DFT results

| crystal | system | method | remark | dissociation energy at 0 K [eV] |
|---|---|---|---|---|
| gas-phase dissociation RuCpCl⁻ → RuCl⁻ + Cp | - | ωB97M-V//ωB97X-D3(BJ) | not checked against measurements; a ground state's spin is unsure | 3.86 |
| gas-phase dissociation AuMe(CNMe)⁻ → Au(CNMe)⁻ (as loosely held pieces) + CH3 | CNMe: methyl isocyanide | ωB97M-V//ωB97X-D3(BJ) | not checked against measurements | 1.96 |
| reaction CHF2CN⁺(g) → CHFCN(g) + F⁺(g) | parent molecule: difluoroacetonitrile | ωB97M-V//ωB97X-D3(BJ) | not checked against measurements | 8.97 |
| reaction W(CO)2(NO)⁺(g) → W(CO)2⁺(g) + NO(g) | - | ωB97M-V//ωB97X-D3(BJ) | not checked against measurements; unsure, as CCSD(T) disagrees; a ground state's spin is unsure | 3.27 |
| the gas-phase dissociation Zn(CH2Ph)Cl⁺ → Zn(CH2Ph) + Cl⁺ | - | ωB97M-V//ωB97X-D3(BJ) | not checked against measurements | 9.40 |
| gas-phase dissociation NbCl4(NHMe)⁻ → NbCl4⁻ + NHMe | - | ωB97M-V//ωB97X-D3(BJ) | not checked against measurements | 2.81 |
| fragmentation of gaseous SiH(NCO)⁺ to Si(NCO)⁺ and a neutral H atom | - | ωB97M-V//ωB97X-D3(BJ) | not checked against measurements | 1.06 |
| the gas-phase dissociation HfH2Cl⁻ → HfH2⁻ + Cl | - | ωB97M-V//ωB97X-D3(BJ) | not checked against measurements; spin-contaminated | 5.64 |
| gas-phase dissociation SiH2(SiMe3)⁻ → SiH2⁻ + SiMe3 | - | ωB97M-V//ωB97X-D3(BJ) | not checked against measurements | 3.11 |
| gas-phase dissociation MoO(OMe)2⁻ → Mo(OMe)2 + O⁻ | - | ωB97M-V//ωB97X-D3(BJ) | not checked against measurements; unsure, as CCSD(T) disagrees; a ground state's spin is unsure | 6.24 |
| gas-phase dissociation Au(CNMe)⁻ (in loosely held pieces) → Au + CNMe⁻ (as loosely held pieces) | CNMe: methyl isocyanide | ωB97M-V//ωB97X-D3(BJ) | not checked against measurements | 2.65 |
| fragmentation of gaseous MoClBr2⁺ to MoBr2⁺ and a neutral Cl atom | - | ωB97M-V//ωB97X-D3(BJ) | not checked against measurements | 3.51 |
| gas-phase dissociation C2F6⁻ (much stretched) → C2F5⁻ + F | parent molecule: hexafluoroethane | ωB97M-V//ωB97X-D3(BJ) | not checked against measurements; the ion is at best metastable | 2.49 |
| gas-phase dissociation ZnMe2(py)⁺ → ZnMe2⁺ + pyridine | py: pyridine | ωB97M-V//ωB97X-D3(BJ) | not checked against measurements | 1.98 |
| gas-phase dissociation InMe2Et⁻ → InMe2⁻ + C2H5 | - | ωB97M-V//ωB97X-D3(BJ) | not checked against measurements | 1.50 |
| gas-phase dissociation BMe(PH3)⁺ (rearranged) → BMe⁺ + PH3 | - | ωB97M-V//ωB97X-D3(BJ) | not checked against measurements; a structure keeps a stray imaginary mode | 3.14 |
| gas-phase dissociation SiF3(NEt2)⁺ → SiF2(NEt2)⁺ + F | - | ωB97M-V//ωB97X-D3(BJ) | not checked against measurements | 5.17 |
| reaction CH3CHF2⁺(g) → CH3CF2(g) + H⁺(g) | parent molecule: 1,1-difluoroethane | ωB97M-V//ωB97X-D3(BJ) | not checked against measurements | 6.19 |
| fragmentation of gaseous WOF4⁺ to WF4⁺ and a neutral O atom | - | ωB97M-V//ωB97X-D3(BJ) | not checked against measurements | 3.10 |
| gas-phase dissociation SiPhCl2⁺ → SiPhCl + Cl⁺ | - | ωB97M-V//ωB97X-D3(BJ) | not checked against measurements | 9.43 |
| gas-phase dissociation Ru(EtCp)Et⁻ → RuEt + EtCp⁻ | - | ωB97M-V//ωB97X-D3(BJ) | not checked against measurements; a species has a lower, rearranged form | 3.00 |
| gas-phase dissociation Al(CH2SiMe3)Cl2⁺ (rearranged) → Al(CH2SiMe3)Cl⁺ (rearranged) + Cl | - | ωB97M-V//ωB97X-D3(BJ) | not checked against measurements | 2.28 |
| gas-phase dissociation InMe2Br⁺ → InMe2 + Br⁺ | - | ωB97M-V//ωB97X-D3(BJ) | not checked against measurements | 6.60 |
| gas-phase dissociation Zn(OiPr)⁺ → Zn + OiPr⁺ (rearranged) | - | ωB97M-V//ωB97X-D3(BJ) | not checked against measurements; the ion is at best metastable | -1.31 |